Q: What does r2SCAN give for Mg3Ir3Si8 (F-43m)?
A: The magnesium phonon band centre is 196 cm⁻¹, the iridium phonon band centre is 144 cm⁻¹ and the silicon phonon band centre is 303 cm⁻¹.

Q: What does r2SCAN+SOC give for Cu2CdGeSeS3 (Cm) (remark: The undoped crystal's own electrons and holes change the coefficient by 10 μV/K or more up to 10¹⁸ per cm³ at 600 K and up to 10¹⁹ at 900 K, and the second set's often at heavier doping and lower temperature too. Those values, of which some even have their sign reversed, hang on the gap, and on giving electrons and holes the same relaxation time. r2SCAN usually makes a gap too narrow. HSE06 gives these bands a gap of 1.40 eV)?
A: The Seebeck coefficient S (undoped, DOS scattering, 600 K) is -472 uV/K and the Seebeck coefficient S (undoped, DOS scattering, 900 K) is -297 uV/K.

Task: estimate the r2SCAN result for Cs₄K₂CuSi₂O₈ (P4₂/mnm) (for T = 300 K).
Answer: lattice thermal conductivity along the a axis within a single 100 nm grain 0.81 W m⁻¹ K⁻¹, lattice thermal conductivity along the b axis within a single 100 nm grain 0.81 W m⁻¹ K⁻¹ and lattice thermal conductivity along the c axis within a single 100 nm grain 0.91 W m⁻¹ K⁻¹

Q: What does r2SCAN and HSE06 give for CuAlCr₄S₈ (F4̄3m)?
A: The max. longitudinal piezo coefficient e is 0.01 C/m2, the longitudinal d_max is 0.1 pC/N, the maximum shear piezoelectric coefficient d is 0.2 pC/N, the magnitude of the hydrostatic piezoelectric coefficient d_h is 0.0 pC/N, the largest longitudinal open-circuit electric field per unit uniaxial stress is 1.2 mV m/N and the maximum k_t² is 0.0 %.

Q: What does r2SCAN+rVV10 give for elpasolite Cs₂NaLaBr₆?
A: The cell volume per atom is 37.7 Å³/atom.

Q: What does r2SCAN+rVV10 and r2SCAN give for 2H-WSe₂ (P6₃/mmc)?
A: The electron polaron coupling constant α is 0.013, the binding energy of the electron polaron is 0.42 meV, the electron polaron mass is 0.50 mₑ, the α_h is 0.017, the hole-polaron binding energy E_b is 0.55 meV and the h⁺ polaron eff. mass is 0.83 mₑ.

Task: estimate the HSE06+SOC result for CdSnGeAsP (P1).
Answer: undoped Seebeck coefficient at room temperature -56 uV/K, undoped Seebeck coefficient at 600 K -58 uV/K and undoped Seebeck coefficient at 900 K -48 uV/K

Q: What does r2SCAN give for WCo₃ (Pmmn)?
A: The average second-order on-site IFC of W atoms is 213 N/m and the average second-order on-site IFC of Co atoms is 179 N/m.